GGA-PBEsol run on Ta2NbP3 [Pmc21] finished: density of states within about 0.4 eV of the Fermi level = 0.468 states/eV per atom